Calculated properties

| crystal | symmetry | case | method | remark | result |
|---|---|---|---|---|---|
| interstitial O atom in the vicinity of the a-HfO$_{2}$/a-InGaZnO$_{4}$ interface | - | 0.8 Å into the amorphous InGaZnO4 from interface 2, bonded to 1 Hf + 1 In + 1 O at charge +1, bonded to 1 Ga + 2 Hf at charge -2, Fermi level at the VBM of amorphous InGaZnO4, against O2 molecules | HISS | one site in one model; not checked against measurements | E$_{f}$ (q = +1) -1.92 eV; E$_{f}$ (q = 0) 0.11 eV |
| one Re atom on free-standing monolayer 1T-PtSe2 with one Pt vacancy | - | at the transition state for passing through | r2SCAN+rVV10 | the top is a crossing of two electronic states | E$_{def}$(sheet) 3.72 eV |
| amorphous indium-zinc oxide (1:3 In:Zn) | - | In atom (bonded to 5 O; to 6 O without the defect; 2.37 Å from the defect) at an O vacancy holding one H (charge +1; as H on metal; the missing O was bonded to 2 In and 2 Zn; nearest metals Zn at 1.9 Å, Zn at 2.2 Å, In at 2.4 Å, In at 2.4 Å and Zn at 3.1 Å) | r²SCAN | not checked against measurements; a learned potential made the glass; without the cell's charged background, about 0.2 eV higher per unit of positive charge; with the core hole its sign may differ | initial-state In 1s binding energy relative to the average for indium in the defect-free film 0.56 eV; initial-state In 1s core-level shift (CLS) from the same atom's binding energy in the pristine structure 0.35 eV |
| SiHCl$_{3}$ on the bare (111) surface of bixbyite In$_{2}$O$_{3}$ | - | non-dissociative adsorption, θ = 0.56 nm⁻² | rev-vdW-DF2//r2SCAN+rVV10 | not checked against measurements; at best metastable, as a reacted form is lower in r2SCAN+rVV10 | adsorption energy, negative when adsorption is favourable -1.07 eV |
| HfF$_{4}$(100) surface | - | ligand transfer F* + AlCl3 → Cl* + AlFCl2, which hands Cl to a top Hf atom (originally bonded to 6 F), 1.52 nm^2 surface supercell | ωB97M-V//r2SCAN+rVV10 | r2SCAN+rVV10 missed its lab check on barriers | ΔE‡ relative to the adsorbed state 0.34 eV; energy of the transition state relative to the isolated reactants -1.45 eV; activation energy of the reverse reaction, measured from the adsorbed products 0.55 eV |
| initially bare Rh(111), after adsorbing 24.1 O per nm² | - | 0.75 nm² cell | r2SCAN+rVV10 | a rebuilt layer, which a real surface needn't reach; r2SCAN+rVV10's magnetism here may be an artefact | mean Bader charge before the modification, lifted surface Rh bonded to 4 O of the added atoms -0.05 e; average Bader charge after modification on lifted surface Rh bonded to 4 added O 1.12 e; mean interatomic distance r(Rh–Rh) in the intact back bonds before the surface is modified, for a lifted surface Rh that goes on to bind 4 added O 2.678 Å; mean Rh–Rh back-bond length after modification (intact bonds, lifted surface Rh bound to 4 added O) 2.852 Å |
| Mg substituting for Ir at the Σ5 (310)[001] symmetric tilt grain boundary in CsCl-type IrAl | - | one solute atom per 0.85 nm² | r²SCAN | not checked against measurements | Δ(2γ_int) per solute atom in the Rice-Wang model, solute at its most stable site on either fracture surface (negative = embrittling) -1.48 eV; work of separation with solute minus that without, per area (solute at the most stable site of either fracture surface) -0.28 J m⁻²; surface segregation energy from a substitutional site in bulk IrAl, solute at its most stable site on either fracture surface (negative if bound) -2.53 eV |
| reaction cyclo[C(CH)CCCHCH]* → cyclo[CCCCHCH]* + CH* on Al-terminated D023-ZrAl3(110) | - | - | optB88-vdW//rev-vdW-DF2 | not checked against measurements | reaction energy E$_{rxn}$, non-interacting separate adsorbates 0.47 eV |
| amorphous gallium-zinc oxide (5:1 Ga:Zn) | - | O atom (bonded to 2 Ga and 1 Zn; 1.60 Å from the defect) at interstitial H (charge +1; as a hydroxyl; nearest metals Ga at 2.4 Å, Ga at 2.5 Å, Ga at 2.5 Å, Zn at 3.0 Å and Ga at 3.1 Å) | r²SCAN | such values missed their lab check; a learned potential made the glass | C_Q(¹⁷O) 2.54 MHz; asymmetry parameter η of the electric field gradient tensor 0.61 |
| Ni at the coincidence interface of Ru(0001) with Ti(0001) | - | most stable site, one solute atom per 1.01 nm², matched at 16:13 surface cells, rotated by 13.9°, Ti strained by 2.2% and 2.2% | r²SCAN | an idealized interface, with no sites tried inside the Ti | nearest Ti neighbor distance of the Ni solute 2.27 Å; nearest Ru neighbor distance of the Ni solute 2.49 Å; Hirshfeld magnetic moment of the nickel solute 0.00 μB; V$_{Vor}$(Ni solute) 12.7 Å³ |
| NbN | P$\bar{6}$m2, hexagonal | one F atom captured by the N monovacancy, 6 Nb and 8 N around the fluorine atom | PBEsol on rescaled r2SCAN geometries | not checked against measurements | vacancy trapping energy of interstitial fluorine neglecting zero-point energy (positive when trapping is favorable) 3.82 eV; E$_{b}$(F–vacancy) for interstitial F (positive = bound, incl. r²SCAN ZPE) 3.87 eV |
| wurtzite GaN | P63mc | Fe on Ga's site next to P on N's site, charge -1, spin 2, about Cs symmetry, nucleus: Ga with 4 N at 1.90 to 1.96 Å, 3.22 Å from the atom with the most spin, mean of 2 alike | DD-PBE0 on HSE06 geometries | the isotropic part lacks core polarization | Fermi contact term for ⁶⁹Ga 11.3 MHz; axial hyperfine coupling constant b of ⁶⁹Ga (with A∥ = a + 2b) 0.76 MHz |
| B4 ZnO | - | cobalt incorporated on the zinc sublattice ($\mathrm{Co_{Zn}}$), charge state +1, 4 unpaired electrons, free-carrier scattering neglected, defect concentration 1 × 10²⁰ cm⁻³ | HSE06 (partly with r2SCAN force constants) + T-matrix and Boltzmann transport | the same calculation in r2SCAN missed its lab check on dopants that give free carriers; the defect's scattering is probably a little low; leaves out scattering by the defect's spin or reorientation; the change in the bonds probably reaches beyond the atoms calculated; the longest shear waves are probably too slow | avg. phonon-defect relaxation rate 1/τ$_{def}$ (f = 0.5 THz) 0.0075 ns⁻¹; avg. phonon-defect relaxation rate 1/τ$_{def}$ (f = 1 THz) 0.091 ns⁻¹ |
| HfZrO4 | Pc | W on Hf's site next to a vacancy of O, polar orthorhombic phase, Hf and Zr in alternate (001) planes, charge 0, spin 1, on the O site with 2 Hf and 2 Zr at a mean 2.19 Å, about C1 symmetry, nucleus: W with 6 O at 2.07 to 2.17 Å, part of the defect and with the most spin | DD-PBE0 on HSE06 geometries | transition-metal guests' couplings missed their lab check; much of the isotropic part may be the PAW potential's error; the PAW potential made test molecules' isotropic parts too large; the orbital term is left out, and may be large; the isotropic part lacks core polarization | ¹⁸³W Fermi contact coupling a$_{iso}$ -171 MHz |
| Mo((CH3)3CN)2Cl2 adsorbed on Mo(110) precovered with 11.4 Si per nm² | - | cell cross-section 1.75 nm^2 | rev-vdW-DF2 | this method missed its lab check on clean surfaces; the surface itself rearranges; an adsorbed state may be short-lived | surface binding energy of the adsorbate, E$_{b}$ (negative if bound) -2.53 eV |
| ($\bar{1}$11) surface of monoclinic HfO$_{2}$, originally clean, then F-substituted (O replaced by 2 F, 5.3 per nm²) | - | recoil ejection of HfF4 from the surface, HfF$_{4}$ with its bridging ligands kicked collectively along the outward normal, 3 Hf–O + 1 Hf–F + 4 F–Hf bonds to the surface, Hf depth 1.86 Å below the top atom, cell area 1.31 nm², 0 K | HSE06 on r2SCAN geometries | not checked against measurements | ΔE for removal of neutral HfF$_{4}$ to infinity (all atoms frozen) 15.62 eV |